SiH2(SiH3)-H + H2O2 + NH3 reaction in water oxidizing the Si-H bond (silicon cluster model), multi-step oxidation pathway, 3 extra explicit waters, 1 mol L⁻¹ pre-associated etchant by PBE0-D3(BJ)/SMD//B3LYP-D4 (remark: this method missed its lab check; the change with temperature is unreliable) => common logarithm of the transition-state theory (TST) rate per bond per second with 1 molar pre-associated etchant at 80 °C -2.8
amorphous gallium-zinc oxide (2:1 Ga:Zn), O atom (bonded to 2 Ga and 1 Zn; 3.23 Å from the defect) at an O vacancy with one H 2.2 Å away (charge -1; as H on metal; the missing O was bonded to 2 Ga and 1 Zn; the metals nearest to the vacant site are Ga at 1.2 Å, Zn at 1.9 Å, Ga at 2.4 Å, Ga at 2.7 Å and Zn at 3.1 Å) by r²SCAN (remark: not checked against measurements; a learned potential made the glass; metals trap two of the electrons; without the cell's charged background, about 0.2 eV higher per unit of positive charge; with the core hole its sign may differ) => initial-state contribution to the O 1s binding energy shift from the average over O atoms in the defect-free film 0.01 eV, O 1s binding energy shift in the initial-state approximation, relative to the same atom without the defect -0.07 eV
Si(100)-(2×1) with 0.5 ML OH and 0.5 ML H (one of each on every dimer, OH all on one side of the row), band of the bend of SiH bonded to three Si (4 modes per cell) at the reacting site after the step O-H* + O-MoO2Cl* → (O)2MoO2* + HCl (earlier: MoO2Cl2 binds at O-H and loses Cl as HCl), 1.2 nm² supercell by PBEsol (remark: not checked against measurements; the product may have lower forms) => IR intensity per cell with the field normal to the surface 0.6 km/mol
cubic In2O3, interstitial nitrogen atom, N↑ − N↓ equivalent to 2 μB at q = +1 and 1 μB at q = 0 by DD-r2SCAN (remark: from an extrapolated curve; such values missed their lab check) => reorganisation energy λ for q = 0, starting at the q = +1 equilibrium geometry 1.36 eV, Huang–Rhys factor S for relaxation in charge state 0 from the geometry of charge state +1 32
monoclinic ZrO2 (P21/c), Ca on Zr's site next to Nb on Zr's site, in its lowest form at each charge by r²SCAN (remark: not checked against measurements) => charge-state -2 relaxation volume, Fermi level pinned to the valence band edge 6.4 Å^3, relaxation volume (charge state -2, electron reservoir at the CBM) 6.2 Å^3
dissociation step *CHOH → *CH + *OH on the (100) facet of Rh by harmonic transition-state theory on RPBE//rev-vdW-DF2 => log10(kf/s⁻¹) at 200 °C 6.0, log10(kf/s⁻¹) at 300 °C 7.2, log10(kf/s⁻¹) at 400 °C 8.0, log10 of the backward rate constant in site⁻¹ s⁻¹ at 300 °C and unit coverages 0.2
alpha-quartz SiO2 (P3221), Mg on Si's site next to P on Si's site, net spin 1 μB at charge 0 and 0 μB at charge -1 by HISS => mass-weighted lattice relaxation ΔQ between the 0 and -1 charge states 2.73 amu^½ Å, max. atomic displacement, 0/-1 0.23 Å
a-In–Ga–Zn–O with cation ratio In:Ga:Zn = 1:3:6, O atom (of a hydroxyl; neighbours Zn at 1.98 Å (which has 4 O), Zn at 2.05 Å (4 O), Zn at 2.08 Å (4 O); H at 0.997 Å; 1.0 Å from the defect) at interstitial H (charge +1; as a hydroxyl; nearest metals Zn at 2.4 Å, Zn at 2.4 Å, Zn at 2.5 Å, Ga at 2.6 Å and Zn at 2.6 Å) by LAK ΔSCF on r2SCAN geometries (remark: a learned potential made the glass; without the cell's charged background, about 0.2 eV higher per unit of positive charge) => O 1s BE shift vs. mean O BE of the defect-free film 1.25 eV
gaseous Mo(NtBu)2H2, name: bis(tert-butylimido)dihydridomolybdenum by binary-encounter-Bethe (BEB) theory on Hartree-Fock orbitals with an ωB97M-V threshold (remark: not checked against measurements) => electron-impact total ionization cross section (TICS) at 10 eV 0.165 Å²
oxygen vacancy in amorphous Ga–Sn–O (Ga:Sn = 1:1), mean across sites by HSE06 (relaxed in HSE06) (remark: a learned potential made the glass; probably too shallow; leaves out levels buried in the valence band, so may be too shallow; some of its traps are shallow in r2SCAN, and may ionise in a larger cell) => filled Kohn-Sham defect level relative to the conduction band minimum, charge 0 -1.81 eV
amorphous tin zinc oxide (Sn:Zn = 1:2 in atomic ratio) with interstitial hydrogen by HSE06 (remark: a learned potential made the glass; not checked against measurements; the RPA puts such levels lower in energy; some of its traps are shallow in r2SCAN, and may ionise in a larger cell) => SD of the (+1/-1) CTL over sites 0.25 eV, standard deviation of the (+1/-1) charge transition level over sites, after any downhill hop in each charge state 0.24 eV, SD over sites of the (+1/-1) CTL (hydridic H only at q = -1) 0.26 eV
reaction Al(acac)(CH3)* → Al(acac)* + CH3* on Al/Ru-terminated RuAl(110), acac: acetylacetonate by harmonic transition-state theory on RPBE//rev-vdW-DF2 => log10(kf/s⁻¹) at 200 °C 13.0, log10(kf/s⁻¹) at 300 °C 13.1, log10(kf/s⁻¹) at 400 °C 13.1, log10 of the backward rate constant in site⁻¹ s⁻¹ at 300 °C and unit coverages 6.9
surface reaction SiF4(a) → SiF3(a) + F(a) on the Si termination of HfSi(210) (unit cell axes b < c < a) by harmonic transition-state theory on r2SCAN+rVV10//rev-vdW-DF2 (remark: the same calculation in rev-vdW-DF2 missed its lab check on barriers; DFT didn't follow the whole path) => log10(kf/s⁻¹) at 200 °C 10.4, log10(kf/s⁻¹) at 300 °C 10.7, log10(kf/s⁻¹) at 400 °C 10.9, log10 of the backward rate constant in site⁻¹ s⁻¹ at 300 °C and unit coverages 3.5, log10 of the probability of reaction per surface impingement from the gas at 300 °C -0.6
GeAsSe (Pnna), F on Se's site, with the pure elements as reservoirs by HSE06 (remark: not checked against measurements) => defect formation energy at the valence band maximum (q = -1) 0.01 eV
S diffusion along the Cu(111)/Si-terminated 3C-SiC(111) coincidence interface, 13:9 coincidence cell, rotation angle 13.9°, SiC strained by -1.4% and -1.4% by RPBE (remark: the same calculation in r2SCAN missed its lab check; an idealized interface) => Q ∥ [-101] (incl. any defect formation) 1.89 eV, Q ∥ [1-21] (incl. any defect formation) 1.89 eV
Si0.5Ge0.5(100) with Si–OH and Ge–H on each Si–Ge dimer, placed on alternate sides of the dimer row, reaction O-H* + SiH3(NiPr2) → O-SiH3* + HNiPr2 (first ligand exchange), surface cell area 1.22 nm² by HSE06-D3(BJ)//r2SCAN+rVV10 (remark: not checked against measurements; one random arrangement of the alloy) => reactant adsorption energy (negative if bound) -0.77 eV, energy of reaction between isolated reactants and isolated products -0.89 eV, reaction energy from separated reactants to adsorbed products, before desorption -1.27 eV, energy required to desorb the gaseous product 0.38 eV
unpassivated clean AlSb(110) surface, neutral As atom on Sb's site, surface cell area 1.61 nm² by ωB97M-V//r2SCAN+rVV10 (remark: r2SCAN+rVV10 missed its lab check) => surface segregation energy from the 6th atomic layer, negative if favorable 0.08 eV, E(layer 2) − E(layer 6) -0.05 eV, segregation energy from the sixth atomic layer to the third atomic layer, negative if favourable 0.05 eV, E_seg, 6th → 4th layer (negative if favorable) 0.00 eV
MgO (Fm-3m), B on Mg's site next to Ti on Mg's site, in its lowest form at each charge by r²SCAN (remark: not checked against measurements) => E(2+/+) - E_VBM 4.14 eV, rate of change with pressure of ET − EV for the (+2/+1) level 5 meV/GPa, pressure coefficient of EC − ε(+2/+1) 56 meV/GPa
one carbon atom introduced into the amorphous Ta36Si14N50 structure, averaged over cells, tunneling neglected by PBEsol + harmonic transition-state theory on rescaled r2SCAN geometries and vibrations (remark: not checked against measurements; a cell of the glass isn't fully settled; the settled glass's own saddles weren't calculated, which makes the barrier unsure; a most stable site has a host atom moved to another place, and a lower one may have been missed; mostly host atoms move at a saddle, so the prefactor is poor; for H in metallic glasses such barriers are mostly above the measured ones; a learned potential made the glass; may be off by several orders of magnitude) => log10 of the diffusion coefficient in m²/s at 25 °C -56.3, log10 of the diffusion coefficient in m²/s at 100 °C -46.3, log10 of the diffusion coefficient in m²/s at 400 °C -28.7
PtSe2 (No. 164), 1T polytype by r2SCAN+rVV10 => Bader charge of Se on the site beside 3 Pt -0.08 e, Bader charge of Pt on the site beside 6 Se 0.15 e
4H-CSi, substitutional titanium on the silicon site complexed with an interstitial oxygen atom, 4H polytype, charge +1, spin 1/2, on the quasi-cubic site of Si, about Cs symmetry, nucleus: Si with 4 C at 1.84 to 1.88 Å, 1.84 Å from the atom with the most spin, mean of 2 alike by PBEsol on HSE06 geometries => atomic spin population (Voronoi partitioning) 0.007 electrons
a-In–Ga–Zn–O with cation ratio In:Ga:Zn = 2:1:2, O atom (neighbours Zn at 2.01 Å (which has 4 O), Ga at 2.17 Å (5 O), In at 2.18 Å (6 O), In at 2.27 Å (6 O)), pristine structure from quench run 5, 1 eV line broadening, absolute energy scale set by the measured peak of ZnO by r2SCAN with half a core hole (remark: not checked against measurements; a learned potential made the glass) => O K-edge XAS peak cross-section (1st of 3 peaks) 1.10 Mb, O K-edge absorption cross section at the 2nd of 3 peaks 0.98 Mb, σ_peak (O K-edge XAS, peak 3 of 3) 0.97 Mb
In diffusion along the coincidence interface of Ru(0001) with Ti-terminated TiN(111), 16:13 coincidence cell, rotation angle 13.9°, TiN strained by 0.3% and 0.3% by PBEsol (remark: the same calculation in r2SCAN missed its lab check; an idealized interface) => segregation energy from the energetically most favorable site in bulk ruthenium (negative if exothermic) -0.83 eV
first transition state in the aqueous cleavage of the Ge-Ge bond of Ge(OGeH3)(GeH3)2-GeH3 (a cluster model of germanium under its native oxide) by HF, 3 further explicit waters, etchant at 1 mol/L, direct path with no adduct; at this point: Ge-F forms, Ge-Ge breaks and H transfer by B3LYP-D4/C-PCM => interatomic distance r(Ge-Ge) for the bond to the departing group 3.341 Å, imaginary frequency (absolute value) 102 cm-1, length of the partially formed Ge-F bond 1.866 Å, angle of the bond being formed to the leaving-group bond 173 deg